Calculated properties

Calculations on trigonal Ru₈Cu (P3̄m1, no. 164) with r2SCAN meta-GGA yield a crystallographic density Dx of 12.04 g/cc, a decomposition energy (negative if stable) of 37 meV atom⁻¹, a cohesive energy (E_coh) of 5.99 eV atom⁻¹ and a DOS(EF) of 0.77 per eV per atom.

Calculations on monoclinic GeV₂O₇ (C2/m, no. 12) with r²SCAN+rVV10 yield a crystallographic density Dx of 4.45 g/cc, a decomposition energy (negative if stable) of 116 meV atom⁻¹ and a cohesive energy (E_coh) of 5.60 eV atom⁻¹.

Calculations on rhombohedral WTeSe (R3m, no. 160) with r²SCAN+rVV10 yield a crystallographic density Dx of 9.38 g/cc and a decomposition energy (negative if stable) of 47 meV atom⁻¹.

Calculations on trigonal Ni₃CoTe₈ (P3̄m1, no. 164) with r²SCAN+rVV10 yield a crystallographic density Dx of 7.71 g/cc, a decomposition energy (negative if stable) of 9 meV atom⁻¹, a cohesive energy (E_coh) of 3.54 eV atom⁻¹ and a DOS(EF) of 0.55 per eV per atom.

With r2SCAN meta-GGA, we obtain for tetragonal ZnBe₃Se₄ (I4̄2m, no. 121) a crystallographic density Dx of 4.58 g/cc, a decomposition energy (negative if stable) of 14 meV atom⁻¹ and a cohesive energy (E_coh) of 3.78 eV atom⁻¹.

Calculations on tetragonal MnFeAl₄ (P4/mmm, no. 123) with r2SCAN meta-GGA yield a crystallographic density Dx of 4.54 g/cc, a decomposition energy (negative if stable) of 35 meV atom⁻¹, a cohesive energy (E_coh) of 3.93 eV atom⁻¹ and a DOS(EF) of 0.21 per eV per atom.

Calculations on TaPt2 (Pnma) with r2SCAN meta-GGA yield a crystallographic density Dx of 19.90 g/cc, a cohesive energy (E_coh) of 7.21 eV atom⁻¹ and a DOS(EF) of 0.421 per eV per atom.

Calculations on full-Heusler Ru₂ZrSn with r2SCAN meta-GGA yield a crystallographic density Dx of 10.28 g/cc, a decomposition energy (negative if stable) of -194 meV atom⁻¹ and a cohesive energy (E_coh) of 6.04 eV atom⁻¹.

With r²SCAN+U, we obtain for Lu3HfV4O12 (P21/m) a crystallographic density Dx of 8.36 g/cc and a decomposition energy (negative if stable) of 29 meV atom⁻¹.

Calculations on orthorhombic TaNbC (Pmc2₁, no. 26) with r2SCAN meta-GGA yield a crystallographic density Dx of 11.36 g/cc, a decomposition energy (negative if stable) of 13 meV atom⁻¹, a cohesive energy (E_coh) of 7.98 eV atom⁻¹ and a DOS(EF) of 0.19 per eV per atom.

Calculations on monoclinic Mo₂SiTeSe₃S₂ (P2₁/c, no. 14) with r2SCAN meta-GGA yield a crystallographic density Dx of 4.58 g/cc, a decomposition energy (negative if stable) of 42 meV atom⁻¹ and a cohesive energy (E_coh) of 4.16 eV atom⁻¹.

Calculations on triclinic K₁₁Pt₄(HSO₃)₄(SO₃)₄Br₂Cl₇ (P1, no. 1) (no spin) with r2SCAN meta-GGA yield a crystallographic density Dx of 3.30 g/cc and a cohesive energy (E_coh) of 3.92 eV atom⁻¹.

Calculations on orthorhombic Na₂Ru₂O₇ (Ima2, no. 46) with r2SCAN meta-GGA yield a crystallographic density Dx of 4.59 g/cc, a decomposition energy (negative if stable) of 182 meV atom⁻¹, a cohesive energy (E_coh) of 4.25 eV atom⁻¹ and a DOS(EF) of 0.27 per eV per atom.

With vdW-DF-cx, we obtain for r-BS a crystallographic density Dx of 2.62 g/cc and a decomposition energy (negative if stable) of -79 meV atom⁻¹.

Calculations on orthorhombic Ba₂EuZn₂ (Cmcm, no. 63) with r2SCAN meta-GGA yield a crystallographic density Dx of 4.94 g/cc, a decomposition energy (negative if stable) of 43 meV atom⁻¹, a cohesive energy (E_coh) of 2.00 eV atom⁻¹ and a DOS(EF) of 0.89 per eV per atom.

With r²SCAN+U, we obtain for tetragonal Y₄Cu₂O₉ (P4̄2₁c, no. 114) a crystallographic density Dx of 5.49 g/cc and a decomposition energy (negative if stable) of 46 meV atom⁻¹.

Calculations on monoclinic CsNaMnAs₂O₆ (P2₁/c, no. 14) with r²SCAN+U yield a crystallographic density Dx of 3.72 g/cc and a decomposition energy (negative if stable) of 54 meV atom⁻¹.

Calculations on triclinic Ba₁₆AgHf₃O₂₄ (P1̄, no. 2) with r²SCAN0 yield a crystallographic density Dx of 6.77 g/cc and a decomposition energy (negative if stable) of 74 meV atom⁻¹.

Calculations on monoclinic Lu₂MoO₆ (C2/c, no. 15) with r2SCAN meta-GGA yield a crystallographic density Dx of 8.21 g/cc, a decomposition energy (negative if stable) of -31 meV atom⁻¹ and a cohesive energy (E_coh) of 6.65 eV atom⁻¹.

With r2SCAN meta-GGA, we obtain for trigonal Zr₉C₈ (P3̄1m, no. 162) a crystallographic density Dx of 6.44 g/cc, a decomposition energy (negative if stable) of -5 meV atom⁻¹, a cohesive energy (E_coh) of 7.59 eV atom⁻¹ and a DOS(EF) of 0.18 per eV per atom.

With r2SCAN meta-GGA, we obtain for hexagonal Y₃GaN₂ (P6₃/mmc, no. 194) a crystallographic density Dx of 5.59 g/cc, a decomposition energy (negative if stable) of 117 meV atom⁻¹, a cohesive energy (E_coh) of 5.57 eV atom⁻¹ and a DOS(EF) of 0.33 per eV per atom.

With r2SCAN meta-GGA, we obtain for rhombohedral Ti₁₃Sn₈N₇ (R3̄m, no. 166) a crystallographic density Dx of 6.65 g/cc, a decomposition energy (negative if stable) of 49 meV atom⁻¹ and a DOS(EF) of 0.69 per eV per atom.

Calculations on orthorhombic La₃Ge₂Si (Cmcm, no. 63) with r2SCAN meta-GGA yield a crystallographic density Dx of 6.13 g/cc, a decomposition energy (negative if stable) of 21 meV atom⁻¹, a cohesive energy (E_coh) of 4.93 eV atom⁻¹ and a DOS(EF) of 0.54 per eV per atom.

Calculations on LaBi3S8 (Cm) with vdW-DF-cx yield a crystallographic density Dx of 5.96 g/cc and a decomposition energy (negative if stable) of 41 meV atom⁻¹.

Calculations on rhombohedral KSn₂Sb₂ (R3̄m, no. 166) with r2SCAN meta-GGA yield a crystallographic density Dx of 5.09 g/cc, a decomposition energy (negative if stable) of 32 meV atom⁻¹, a cohesive energy (E_coh) of 2.75 eV atom⁻¹ and a DOS(EF) of 0.43 per eV per atom.

With r2SCAN meta-GGA, we obtain for trigonal RbSm₃Hf₄Sb₂Te₂O₂₄ (P3̄, no. 147) a crystallographic density Dx of 6.73 g/cc and a decomposition energy (negative if stable) of 72 meV atom⁻¹.

With r2SCAN meta-GGA, we obtain for cubic Ca₆Nb₂₁C₂₆ (Fm3̄m, no. 225) a crystallographic density Dx of 6.50 g/cc, a decomposition energy (negative if stable) of 158 meV atom⁻¹, a cohesive energy (E_coh) of 6.95 eV atom⁻¹ and a DOS(EF) of 0.28 per eV per atom.

Calculations on tetragonal NiCuZn₂ (P4/mmm, no. 123) with r2SCAN meta-GGA yield a crystallographic density Dx of 8.73 g/cc, a decomposition energy (negative if stable) of 9 meV atom⁻¹, a cohesive energy (E_coh) of 3.05 eV atom⁻¹ and a DOS(EF) of 0.40 per eV per atom.

With r2SCAN meta-GGA, we obtain for Zr4C2O3 (R-3m) a crystallographic density Dx of 6.54 g/cc, a decomposition energy (negative if stable) of 157 meV atom⁻¹, a cohesive energy (E_coh) of 7.38 eV atom⁻¹ and a DOS(EF) of 0.26 per eV per atom.

Calculations on orthorhombic Bi (Fmmm, no. 69) with optB86b-vdW yield a crystallographic density Dx of 10.66 g/cc and a DOS(EF) of 0.53 per eV per atom. Experimentally, Bi (rhombohedral, R-3m) has a density of 9.8 g/cm³ (298 K).

With r2SCAN meta-GGA, we obtain for Ho14Si4As13 (R-3m) (no spin) a crystallographic density Dx of 7.80 g/cc and a DOS(EF) of 0.142 per eV per atom.

Calculations on trigonal Hg₄Cd₃₀Te (P3, no. 143) with r²SCAN+rVV10 yield a crystallographic density Dx of 9.03 g/cc.